DFT results

reaction Ir(C2H4)2(acac)* → Ir(C2H4)(acac)* + C2H4* on Ir(111) precovered with 23.0 B per nm², 1.61 nm² cell, acac: acetylacetonate | harmonic transition-state theory on RPBE//rev-vdW-DF2 (remark: the layer has a lower arrangement that the search missed; the search may have missed a lower arrangement of the layer; DFT didn't follow the whole path; may be too fast, as any rise to the separated fragments isn't counted) | log10 of the forward rate constant in s⁻¹ (200 °C) -1.6 | log10 of the forward rate constant in s⁻¹ (300 °C) 0.7 | log10 of the forward rate constant in s⁻¹ (400 °C) 2.3 | log10 of the reaction probability per collision from the gas (300 °C) -15.4
hydroxylated wz-ZnO(0001) (5.6 μ-OH nm⁻²), surface Zn atom (bonded to 4 O; 1.3 Å below the adsorbate-free surface's top heavy atom; one of 2 alike) beside the adsorbed product of the step O-H* + InCp → O-In* + CpH, adsorbed at an areal density of 0.92/nm² | r²SCAN on r²SCAN+rVV10 geometries (remark: the slab has an unscreened polarization field; the product may have lower forms) | Bader charge of Zn (ground state) 1.27 e | Bader charge of Zn (with the core hole, counting its charge) 1.81 e | range of the initial-state Zn 2p3/2 shifts over the like atoms (highest less lowest) 0.21 eV
a-Al2O3-coated a-In3GaZn2O8, O atom (bonded to 2 Al at 1.71 to 1.75 Å and 1 In at 2.16 Å; 2.9 Å from the defect's centre; 0.9 Å into the amorphous In3GaZn2O8 from the interface) at an O vacancy (charge +2; 1.2 Å into the amorphous Al2O3 from the interface) in a stack | r²SCAN ΔSCF on HSE06 geometries (remark: atoms' shifts narrowly missed their lab check; one small model of the interface; includes a wider rearrangement of the stack) | core-level O 1s binding-energy shift (relative to the mean line inside the amorphous In3GaZn2O8 without the defect) 0.94 eV
tetragonal ordered AlSb0.5As0.5 (P-4m2), Pd_i, ordered phase of the alloy | DD-RSH-CAM (remark: a lower state may be missing; a further charge may be stable; this method missed its lab check) | highest stable charge 1 e | lowest stable charge 0.00 e
a-HfO2-coated a-Al2O3, O vacancy (charge -2; spin moment 2 μB; 5.1 Å into the amorphous HfO2 from the interface; nearest its centre are Hf at 1.9 Å, Hf at 2.2 Å and Hf at 2.2 Å) in a stack | PBEsol on HSE06 geometries (remark: atoms' shifts narrowly missed their lab check; one small model of the interface; includes a wider rearrangement of the stack) | initial-state O 1s binding-energy shift caused by the defect (one atom 3.3 Å from the defect's centre) -0.48 eV | initial-state O 1s binding-energy shift caused by the defect (one atom 3.6 Å from the defect's centre) -0.31 eV | initial-state Hf 4f binding-energy shift caused by the defect (mean over 2 atoms 3.8 Å from the defect's centre) -0.12 eV
initial complex formed between Mo(C6H6)(CO)2 and CH3CH2I in the gas phase before the oxidative-addition step that yields Mo(C2H5)(C6H6)I(CO)2, spin multiplicity 1 | PBE0-D3(BJ)//ωB97X-D3(BJ) (remark: not checked against measurements) | enthalpy at 298 K relative to the separated reactants -113.1 kJ/mol
attack of HF2⁻, accompanied by NH4⁺, that cleaves the Hf–O bond of Hf(OH)3-OHf(OH)3 (a molecular model of HfO2) in water, route starting with metal binding of the new group, in 1 M pre-associated etchant with 3 extra explicit solvent waters | LC-ωPBE-D3(BJ)/SMD//B3LYP-D4 (remark: this method missed its lab check; the change with temperature is unreliable; the metal has fewer neighbors than in many solids, so may react far more easily than its film; the metal may hold too few waters; ωB97M-V's barriers on metals are below measured ones; forms with a further bridge, which can be much lower, were left out) | log10 of the Eyring rate per bond in s⁻¹ (80 °C, 1 mol/L of preassociated etchant) 4.9
amorphous oxide of In and Zn in the atomic ratio 2:1, O atom (bonded to 4 In; 3.54 Å from the defect) at an O vacancy (charge 0; the missing O was bonded to 4 In; nearest metals In at 1.7 Å, In at 2.4 Å, In at 2.5 Å, In at 2.8 Å and Zn at 3.7 Å) | LAK on r²SCAN geometries (remark: such values missed their lab check; a learned potential made the glass; includes a lasting rearrangement of the glass) | quadrupole coupling C_Q of ¹⁷O -2.35 MHz
bare GaN(10-10), band of the Ga-Cl stretch of Cl bonded to Ga (one mode per cell) at the reacting site after the step MoO2Cl2 → MoO2Cl* + Cl*, 1.0 nm² cell | r²SCAN+rVV10 (remark: the product may have lower forms) | mean length of the stretching bonds 2.155 Å | Cartesian force constant between the bond's two atoms (along the bond) 11.7 eV/Å²
B diffusion into the Si/Ti-terminated TiSi(210) surface, axes b < c < a, 1.0 B atoms/nm², from its most stable site up to 2.15 Å deep to that 2.15 to 4.3 Å deep | r²SCAN+rVV10 on rescaled rev-vdW-DF2 geometries (remark: not checked against measurements; run without spin, though it may be magnetic; a host atom moved far off its site) | overall barrier (without zero-point energy) 2.94 eV
diamond cubic elemental silicon, (Ni_i + Ga_Si) complex, spin state with total moment 1 μB for defect charge 0 and 0 μB for defect charge -1 | DFT-r2SCAN | mass-weighted displacement ΔQ between the charge states (0/-1) 1.88 amu^½ Å | largest displacement of an atom between the charge states (0/-1) 0.22 Å
amorphous oxide of Ga and Zn in the atomic ratio 1:5, Ga atom (bonded to 4 O at 1.82 to 1.88 Å), melt-quench model no. 4, without defects | LAK on r²SCAN geometries (remark: such values missed their lab check; a learned potential made the glass) | quadrupole coupling C_Q of ⁷¹Ga 9.7 MHz
Si-C bond scission of SiF3-CH2NH2 by water in aqueous solution (cluster model of an as-made or plasma-exposed low-k film), associative pathway in pure water, 3 extra explicit H2O | PBE0-D3(BJ)/SMD//B3LYP-D4 (remark: this method missed its lab check) | Gibbs energy barrier at 25 °C (largest rise from the reactants or any minimum reached first) 135.2 kJ/mol | log10 of the Eyring rate per bond in s⁻¹ (25 °C, in pure water) -10.9
SiN:H (Si-rich, amorphous, H content 13 at.%, model Si52N56H16), reaction Si-Si + H2 → Si-H + H-Si of one molecule with one Si-Si bond, one 2.37 Å bond taken for a low-energy product, attacked Si (3 N and 1 Si neighbours) and leaving Si (3 N and 1 Si neighbours at 98°, 98° and 117° to the bond) | PBE0-D3(BJ) on r²SCAN+rVV10 geometries (remark: barely checked against measurements; the glass is a bond-switching model; probably about 0.2 eV too low, to judge by coupled cluster on molecules; the highest of 2 saddles) | transition-state energy (relative to the free gas and the empty glass) 2.89 eV | activation barrier (from the molecule's lowest state beside the bond) 3.01 eV
RuTi (Pm-3m), Sb migration by the vacancy mechanism, on Ru's site, paired with a vacancy of Ru, rich limits set by the pure elements or spontaneous vacancies, ignoring other compounds | optB86b-vdW on r²SCAN geometries (remark: the same calculation in r2SCAN missed its lab check; a structure wasn't relaxed in its final electronic state; an upper bound; diffusion in real samples may be far faster) | activation energy of diffusion with equilibrium vacancies (Ru-rich) 6.48 eV | activation energy of diffusion with equilibrium vacancies (Ti-rich) 4.95 eV
the gas-phase dissociative electron attachment e⁻ + Sc(SMe)3 → Sc(SMe)2⁻ (rearranged) + SMe | PBE0-D3(BJ)//ωB97X-D3(BJ) (remark: not checked against measurements) | thermochemical threshold energy at 0 K 2.80 eV
cubic yttrium(III) oxide, (v_O + Ca_Y) complex, charge +1, on the Y site with 6 O at 2.28 Å, atom: O with 3 Y at 2.24 to 2.29 Å and 1 Ca at 2.33 Å, 2.3 Å from the defect | HSE06 ΔSCF on r²SCAN geometries (remark: such values missed their lab check) | core-level O 1s binding-energy shift (relative to the perfect crystal) 0.22 eV
polar orthorhombic (Pca21) HfO2 with Ti on 12.5% of the cation sites, on a (111) polar-phase template at +2% epitaxial strain, in its own energetically favored orientation, one Hf28Ti4O64 quasirandom configuration | DFT (LDA) (remark: not checked against measurements) | shortest edge of the pseudocubic cell 4.968 Å | middle edge of the pseudocubic cell 5.000 Å | longest edge of the pseudocubic cell 5.220 Å
zinc-blende GaAs (F-43m), Sn on Ga's site next to a vacancy of Ga, charge 0, spin 1, about Cs symmetry, nucleus: As with 3 Ga at 2.44 to 2.46 Å, 3.71 Å from the atom with the most spin, mean of 2 alike | DFT-HSE06 (remark: probably depends on the cell's size) | net spin on the atom (in its Voronoi cell) 0.337 electrons | net s spin on the atom (in its PAW sphere) 0.020 electrons | net p spin on the atom (in its PAW sphere) 0.172 electrons
amorphous La2O3, reaction La-O + HCl → La-Cl + H-O of one molecule with one La-O bond, mean over 3 typical bonds | PBE0-D3(BJ) on r²SCAN+rVV10 geometries (remark: the same calculation in r2SCAN+rVV10 missed its lab check on reaction energies; a learned potential made the glass; the search is unsure in glasses with a metal; at some sites the attacked bond doesn't fully break; at some sites it includes a lasting rearrangement of the glass) | reaction energy (from the free gas and the empty glass, negative if favourable) -1.79 eV
single adatom of Sb at a step of type A (square microfacet) on Pd(111) | RPBE (remark: the slab's magnetism may be an artefact) | energy at the step's foot relative to the terrace -0.821 eV
gas-phase dissociation LaPhCl2⁻ (rearranged) → LaCl2 + Ph⁻ | ωB97M-V//ωB97X-D3(BJ) (remark: not checked against measurements) | dissociation energy at 0 K 3.43 eV
H adatom on Ru(0001) with a preadsorbed N,N′-dimethylacetamidinate coverage of 1.9 nm⁻², 1.59 nm² cell, Me-amd: N,N'-dimethylacetamidinate | r²SCAN+rVV10//rev-vdW-DF2 (remark: the same calculation in rev-vdW-DF2 missed its lab check on clean surfaces) | formation energy (against H2(g)) -0.56 eV
clean monoclinic HfO2(001) surface, surface Hf atom (bonded to 5 O and H; 0.9 Å below the adsorbate-free surface's top heavy atom) beside intact adsorbed GeH4, adsorbed at an areal density of 0.95/nm² | PBEsol ΔSCF on r²SCAN+rVV10 geometries (remark: its lab check passed, but had no case like this; the surface is metastable, as it has a lower form; at best metastable, as a reacted form is lower; less sure for a transition metal in a compound) | core-level Hf 4f7/2 binding-energy shift (relative to the substrate's own line) 0.01 eV